First-principles data

Formula	Symmetry	System	Functional	Remark	Result
B2 VRu	-	-	revTPSS	-	N(E) within ~0.4 eV of EF 1.628 states/eV per atom
orthorhombic intermetallic Ir6Zn3ZrAl2	Immm	-	PET-OMat-S (machine-learned potential)	without LO-TO splitting	top zone-centre optical mode 312 cm⁻¹
tetragonal Ge2Si	I-4m2	-	GLLB-SC	-	calculated bandgap 0.9 eV
trigonal Sn2TeS6	P-31m	-	rVV10	-	ΔEf -0.3 eV atom⁻¹
orthorhombic intermetallic RhCu5	Cmmm	[100]–[001] shear strain: +1.8%	HSE	-	calculated bandgap 0.0 eV
cubic intermetallic Ag7Pt	Fm-3m	-	HSEsol	-	N(E) within ~0.2 eV of EF 0.190 states/eV per atom
orthorhombic LaYMn2Co2P4	C222	-	LDA	-	N(E) within ~0.2 eV of EF 0.458 states/eV per atom
cubic intermetallic TaMn4Ru	F-43m	(111)-plane biaxial strain: +2%, cell clamped out of plane	MACE-MPA-0 (machine-learned potential)	without LO-TO splitting	top zone-centre optical mode 145 cm⁻¹
tetragonal NaBaTeF	P4/nmm	-	N12	-	c33 41.47 GPa; c44 20.93 GPa; ν (Hill average) 0.279; longitudinal sound velocity vl (polycrystalline) 3.437 km s⁻¹; transverse elastic wave velocity in the polycrystal 1.903 km s⁻¹; Debye temperature derived from elastic moduli 210.2 K
cubic nickel gold telluride (NiAuTe)	F-43m	lattice parameters set to NiCuTe values	r²SCAN	-	N(E) within ~0.2 eV of EF 0.386 states/eV per atom; mean magnitude of the group velocity on the Fermi surface 7.951 10⁵ m/s; largest on-site spin moment 0.000 μ_B
LiYAuIn	F-43m	-	LDA	doubtful: the gap is so narrow that the bands may be inverted	average electron effective mass 0.52 m₀
MgHgSe2	Pmn21	-	GGA-PBEsol	-	calculated smallest direct gap 0.464 eV
rhombohedral NaAuICl	R3m	-	optPBE-vdW	-	ΔEf -1.0 eV atom⁻¹
cubic carbon ditelluride (CTe2)	Pa-3	pressure: 3 GPa	r²SCAN+D3(BJ)	-	lowest zone-centre optic mode frequency (negative when imaginary) 25.58 cm⁻¹
orthorhombic barium zinc oxide (BaZn2O3)	Immm	-	MACE-MPA-0+D3(BJ) (machine-learned potential)	-	cell volume per atom 14 Å³/atom
tetragonal intermetallic CuAuSn	I4/mmm	(001)-plane biaxial strain: +0.5%	r²SCAN	-	cell volume per atom 18 Å³/atom
ScInN2	R-3m	-	MVS	-	calculated bandgap 2.4 eV
cubic intermetallic MnCo	Pm-3m	-	PBEsol+DMFT	-	maximum PM-phase persistent d-shell moment 3.250 μ_B; largest unscreened (instantaneous) d-shell local moment 3.477 μ_B
trigonal MnHgSeTe	P3m1	-	r²SCAN+rVV10	not the ground state	N(E) within ~0.2 eV of EF 0.029 states/eV per atom; spin polarisation in the vicinity of the Fermi level 58.72 %; largest on-site spin moment 4.465 μ_B
orthorhombic intermetallic ScZrCo2	Cmmm	-	HSE	-	N(E) within ~0.4 eV of EF 0.378 states/eV per atom; spin polarisation in the vicinity of the Fermi level 30.94 %; largest on-site spin moment 1.590 μ_B
hexagonal titanium tantalum indium carbide (TiTaInC)	P6_3mc	-	GGA-PBEsol	without LO-TO splitting	top zone-centre optical mode 665 cm⁻¹
monoclinic SbTe2	C2/m	-	rVV10	without LO-TO splitting	top zone-centre optical mode 159 cm⁻¹
cubic intermetallic HfPtZn2	F-43m	-	LDA	-	B0 172 GPa
monoclinic gallium oxide	-	+2% strain along [010], no Poisson relaxation	r²SCAN	-	strain energy per atom 4.483 meV/atom; axial stress under uniaxial loading (tensile positive) 6.712 GPa
YTl2BiS4	P2/m	-	GGA-PBEsol	doubtful	static dielectric constant ε0 41
tetragonal NaIn3P2Te2	P-4m2	-	r²SCAN+D3(BJ)	-	cell volume per atom 31 Å³/atom
trigonal intermetallic In7Sn2	P-31m	(11-20)-plane biaxial strain: -0.8%	r²SCAN+SOC	doubtful	N(E) within ~0.2 eV of EF 0.442 states/eV per atom
rhombohedral Ga7P6As	R3m	-	GGA-PBEsol	-	B0 82 GPa
rhombohedral tantalum vanadium carbide (TaV5C3)	R3	-	MS0	-	calculated bandgap 0.0 eV
CaGa2Bi2O7	R32	-	HSE06+BSE	-	binding energy of the lowest Q = 0 exciton 0.639 eV; lowest bright exciton energy 3.857 eV; n(589 nm) with excitonic effects 2.143
CdZn2Te3	P3m1	at 1.5 GPa	PET-OMat-S (machine-learned potential)	without LO-TO splitting	top zone-centre optical mode 185 cm⁻¹
NbAuB	P-62m	-	MACE-MPA-0 (machine-learned potential)	-	cell volume per atom 13 Å³/atom